{"formula": "ε-GaTe", "xc": "SevenNet-0+D3(BJ) (machine-learned potential)", "enthalpy of formation [eV per atom]": -0.32, "experiment": "GaTe (C2/m): formation enthalpy -78 kJ/mol (298 K, calorimetry)"}
{"formula": "PbSc₂CuO₆", "sg": "P6̄m2", "xc": "DFT-LDA", "remark": "doubtful: it includes the strain energy of another functional's geometry", "enthalpy of formation [eV per atom]": -2.29}
{"formula": "Ga₂CdLi", "sg": "P2/m", "xc": "DFT (PBEsol)", "enthalpy of formation [eV per atom]": -0.13}
{"formula": "AlIn₂N₂As", "sg": "P3m1", "xc": "PBE+D4", "enthalpy of formation [eV per atom]": -0.14}
{"formula": "K₆OBr₄", "sg": "R3̄c", "xc": "AM05", "remark": "doubtful: it includes the strain energy of another functional's geometry", "enthalpy of formation [eV per atom]": -1.74}
{"formula": "AlCo₂W", "sg": "P4/mmm", "xc": "DFT (PBE)", "enthalpy of formation [eV per atom]": -0.29}
{"formula": "In₃B₂As₅", "sg": "R3m", "xc": "DFT (PBEsol)", "enthalpy of formation [eV per atom]": 0.21}
{"formula": "TlGeI₃", "sg": "Cmcm", "xc": "r2SCAN meta-GGA", "enthalpy of formation [eV per atom]": -0.62}
{"formula": "InScYN₃", "sg": "Pmmm", "xc": "PET-MAD-S 1.6+D3(BJ) (machine-learned potential)", "enthalpy of formation [eV per atom]": -1.43}
{"formula": "AlCoMnNb", "sg": "F4̄3m", "xc": "r2SCAN meta-GGA", "enthalpy of formation [eV per atom]": -0.27}
{"formula": "Si₅C₃Ge₂", "sg": "R3m", "xc": "PBE+D3", "remark": "doubtful: it includes the strain energy of another functional's geometry", "enthalpy of formation [eV per atom]": 0.27}
{"formula": "Ni₃PdSi₄", "sg": "Pm", "xc": "PET-OMat-S (machine-learned potential)", "enthalpy of formation [eV per atom]": -0.47}
{"formula": "Mn₃LaSi₂", "sg": "P6/mmm", "case": "FM", "xc": "DFT-LDA", "enthalpy of formation [eV per atom]": -0.32}
{"formula": "thenardite (Na₂SO₄)", "xc": "r2SCAN+D4", "enthalpy of formation [eV per atom]": -2.01, "experiment": "formation enthalpy -1384.5 kJ/mol (298 K)"}
{"formula": "In2GaAlS6", "sg": "R3", "case": "R3 order with 88% unlike pairs", "xc": "PBE+D2", "remark": "doubtful: it includes the strain energy of another functional's geometry", "enthalpy of formation [eV per atom]": -0.63}
{"formula": "NiPtFe", "sg": "P3m1", "xc": "DFT (PBEsol)", "enthalpy of formation [eV per atom]": -0.04}